Task: estimate the LDA (VWN) result for S10Sn4Zr [P-3m1, no. 164] (ε_biax = +1.6% in the (0001) plane, all other strains zero).
Answer: computed E_gap 0.80 eV